Formula	Space group	Method	Remark	Result
CsRbPb2F6	Pm	WC	doubtful	harmonic mean of the directional hole effective masses 1.599 m_e
PdNiB2	Pmn21	PET-OMat-S (machine-learned potential)	without LO-TO splitting	top zone-centre optical mode 749 cm-1